[dielectric-dependent r²SCAN hybrid on r²SCAN geometries] SiC (F-43m), N_Si at the Si core of the Lomer edge dislocation, Burgers vector 1/2⟨110⟩, line along ⟨110⟩, glide plane (001), core structure: 5/7 ring, one defect per 12.3 Å of line (remark: the same calculation in r2SCAN missed its lab check in Si; the crystal between the cell's cores is strongly sheared): dislocation binding energy of the defect with charge +1, positive if attractive = 3.13 eV